First-principles data

According to r²SCAN molecular dynamics, the recoil ejection of Ti from the surface of initially bare TiN(100), then modified (added O: 22.4 per nm²) (kick along the outward normal to the Ti atom, which has 5 Ti-O bonds to the surface and lies 2.15 Å below the highest atom, 0.71 nm² cell at 0 K) (remark: not checked against measurements; the free atom's calculated spin isn't the real one's) has an estimated outward kinetic energy of the ejected Ti atom after a recoil of 14.77 eV of 0.58 eV and an estimated outward kinetic energy of the ejected Ti atom after a recoil of 20.65 eV of 6.24 eV.